{"formula": "one hafnium atom substituting for nickel in the uppermost plane of the nickel-terminated (100) face of delta-Ni2Si", "case": "c > a > b cell setting", "xc": "RPBE on rescaled rev-vdW-DF2 geometries", "remark": "the same calculation in rev-vdW-DF2 missed its lab check on pure metals; the clean slab may be magnetic", "formation energy of substitutional Hf on the Ni site, referenced to solid Hf and ferromagnetic solid Ni [eV]": 0.29}
{"formula": "Ti in place of one Nb atom 1.2 Å below the Si-terminated NbSi2(10-12) surface", "xc": "BEEF-vdW on rescaled rev-vdW-DF2 geometries", "remark": "the same calculation in rev-vdW-DF2 missed its lab check on pure metals", "substitution energy of Ti for Nb relative to bulk Ti and bulk Nb [eV]": -0.08, "impurity segregation energy, E(this site) − E(same site type 4.1 Å deep) [eV]": -0.18}
{"formula": "one Hf atom filling a monovacancy 1.8 Å beneath the Ir(100) surface", "xc": "RPBE on rescaled rev-vdW-DF2 geometries", "remark": "the same calculation in rev-vdW-DF2 missed its lab check on pure metals; the real surface reconstructs, unlike this one", "substitution energy of Hf for Ir relative to bulk Hf and bulk Ir [eV]": -2.57, "impurity segregation energy, E(this site) − E(same site type 3.8 Å deep) [eV]": -0.44}
{"formula": "one gallium atom incorporated on the molybdenum sublattice of Mo3Si at 4.1 Å below the silicon-terminated (110) face", "xc": "BEEF-vdW on rescaled rev-vdW-DF2 geometries", "remark": "the same calculation in rev-vdW-DF2 missed its lab check on pure metals", "substitution energy of Ga for Mo (Ga referenced to gas-phase GaH3 minus 3/2 H2, Mo to solid Mo) [eV]": 0.16}
{"formula": "C in place of one N atom 0.8 Å below the N-terminated ε-TaN(10-11) surface", "xc": "RPBE on rescaled rev-vdW-DF2 geometries", "remark": "the same calculation in rev-vdW-DF2 missed its lab check on pure metals", "substitution energy (C taken from gaseous CH4 minus 2 H2, N returned to gaseous NH3 minus 3/2 H2) [eV]": 2.02}
{"formula": "one B atom filling a monovacancy 4.6 Å beneath the Mo(100) surface", "xc": "r2SCAN+rVV10 on rescaled rev-vdW-DF2 geometries", "remark": "the same calculation in rev-vdW-DF2 missed its lab check on pure metals", "substitution energy of B for Mo (B referenced to gas-phase BH3 minus 3/2 H2, Mo to solid Mo) [eV]": 1.45}
{"formula": "NiSi(111) slab with one S atom substituted at the Si site 0.3 Å below its Ni/Si-terminated surface", "case": "c > a > b cell setting", "xc": "r2SCAN+rVV10 on rescaled rev-vdW-DF2 geometries", "remark": "the same calculation in rev-vdW-DF2 missed its lab check on pure metals", "S-for-Si substitutional energy with μ(S) = E(H2S, gas) − E(H2, gas) and μ(Si) = E(solid Si) per atom [eV]": -0.49, "impurity segregation energy, E(this site) − E(same site type 4.9 Å deep) [eV]": -1.50}
{"formula": "one boron atom incorporated on the nickel sublattice of NiSi2 at 3.8 Å below the silicon-terminated (111) face", "xc": "BEEF-vdW on rescaled rev-vdW-DF2 geometries", "remark": "the same calculation in rev-vdW-DF2 missed its lab check on pure metals", "B_Ni defect formation energy with chemical potentials from gas-phase BH3 minus 3/2 H2 for B and the ferromagnetic elemental solid for Ni [eV]": 2.19}
{"formula": "single Mo-for-Al substitution 4.4 Å under the mixed Al–Ir termination of IrAl(110)", "xc": "r2SCAN+rVV10 on rescaled rev-vdW-DF2 geometries", "remark": "the same calculation in rev-vdW-DF2 missed its lab check on pure metals", "substitution energy of Mo for Al relative to bulk Mo and bulk Al [eV]": 3.78}
{"formula": "one platinum atom incorporated in gamma-phase TiAl at the aluminum lattice site 5.5 Å below the (110) surface terminated by aluminum", "case": "Miller indices in the 4-atom cell setting", "xc": "rev-vdW-DF2", "remark": "this method missed its lab check on pure metals", "substitution energy of Pt for Al relative to bulk Pt and bulk Al [eV]": -1.20}
{"formula": "Pt in place of one Si atom in the top plane of the Si/Ti-terminated C54-TiSi2(131) surface", "case": "axes a < b < c", "xc": "r2SCAN+rVV10 on rescaled rev-vdW-DF2 geometries", "remark": "the same calculation in rev-vdW-DF2 missed its lab check on pure metals", "substitution energy of Pt for Si relative to bulk Pt and bulk Si [eV]": 0.05, "impurity segregation energy, E(this site) − E(same site type 4.6 Å deep) [eV]": -0.76}
{"formula": "substitutional B (Ru site, 2.2 Å deep) in Ru/Si-terminated RuSi(110) (CsCl prototype)", "case": "B shifts off the site during geometry optimization", "xc": "r2SCAN+rVV10 on rescaled rev-vdW-DF2 geometries", "remark": "the same calculation in rev-vdW-DF2 missed its lab check on pure metals", "substitution energy of B for Ru (B referenced to gas-phase BH3 minus 3/2 H2, Ru to solid Ru) [eV]": 2.05, "impurity segregation energy, E(this site) − E(same site type 4.2 Å deep) [eV]": -1.21}